Computed values

GaN (P63mc), Cd on Ga's site at the threading screw (c-type) dislocation, Burgers vector [0001], line along [0001], lowest core structure found, one defect per 10.4 Å of line
functional: r²SCAN
shortest interatomic distance from Cd in the bulk crystal (charge state -1): 2.18 Å
Löwdin charge of Cd in the bulk, charge state -1: 1.54 e

AlSb (aluminium antimonide) (F$\bar{4}$3m), Cd_Al at the Al core of the 30° Shockley partial dislocation, Burgers vector 1/6⟨112⟩, line along ⟨110⟩, glide plane (111), core structure: glide set, with its core atoms paired along the line, one defect per 17.5 Å of line
functional: r²SCAN
Cd nearest-neighbour distance at the dislocation core (q = -1): 2.80 Å
Löwdin Q(Cd), core site, charge state -1: 1.19 e
distance r from the core center, most stable site, charge state -1: 3.8 Å
excess Voronoi cell volume in the defect-free core at its preferred segregation site (charge state -1): 4.5 %